Computed values

When substitutional O on the Se site in freestanding InSe monolayer is calculated with rev-vdW-DF2 (remark: a lower bound, as the guest's own compounds aren't counted; not checked against measurements), the formation energy at q = 0 under indium-rich conditions with O2 gas as the oxygen source is -2.04 eV and the formation energy at q = 0 under selenium-rich conditions with O2 gas as the oxygen source is -1.15 eV. We ran r²SCAN-D4//ωB97X-D3(BJ) on the gas-phase dissociation BH2(NH2) → BH2 + NH2 (remark: not checked against measurements) and found that its bond dissociation energy at 0 K is 5.78 eV. When a stack of α-In2Se3-type In2S3 (fourfold side up), α-In2Se3-type In2S3 (fourfold side down) and α-In2Se3-type In2S3 (fourfold side down) (bottom to top) in AcBbA BcCaB CaAbC stacking (site letters run upward through the stack, cations lowercase and anions uppercase) is calculated with DFT-LDA (remark: not checked against measurements; rough, as the gap is nearly or fully closed), the interplanar spacing across the van der Waals gap between layers 1 and 2 from the bottom is 2.824 Å and the interplanar spacing across the van der Waals gap between layers 2 and 3 from the bottom is 2.733 Å. When the N_C-Ge_C complex in cubic diamond (C) (charge -1, atom: Ge with 1 N at 1.71 Å and 3 C at 1.78 to 1.84 Å, part of the defect) is calculated with PBEsol ΔSCF on r²SCAN geometries (remark: such values missed their lab check), the Ge 2p BE shift referenced to the germanium-on-carbon defect with charge 0 is -0.81 eV. We ran HSE06 on r²SCAN+rVV10 geometries on a 4-layer stack of BN in Ab Ca Bc Cb stacking (site letters run upward through the stack, cations lowercase and anions uppercase) (remark: not checked against measurements) and found that its CBM weight on layer 1 from the bottom is 32 %, its CBM weight on layer 2 from the bottom is 38 %, its CBM weight on layer 3 from the bottom is 24 % and its CBM weight on layer 4 from the bottom is 6 %. When the reaction RuO(PhEt)* → RuO* + PhEt* on Ru(0001) (PhEt: ethylbenzene) is calculated with harmonic transition-state theory on RPBE//rev-vdW-DF2 (remark: DFT didn't follow the whole path; an earlier saddle may be higher), the log10 of the forward rate constant in s⁻¹ at 200 °C is -2.8, the log10 of the forward rate constant in s⁻¹ at 300 °C is -0.1, the log10 of the forward rate constant in s⁻¹ at 400 °C is 1.8 and the log10(k_rev/s⁻¹) at 300 °C, per site at unit coverages is -1.7. When a platinum adatom on copper (100) (unreacted on the surface) is calculated with RPBE (remark: the same calculation in r2SCAN+rVV10 missed its lab check), the binding energy relative to the free atom (positive = bound) is 4.39 eV. We ran r²SCAN+rVV10//rev-vdW-DF2 on CH3C(CH2)N(ads) → CH2C(CH2)N(ads) + H(ads) on NiSi(111) with mixed Ni/Si termination (remark: not checked against measurements; the surface itself rearranges) and found that its ΔEr (each adsorbed species calculated separately) is -0.58 eV.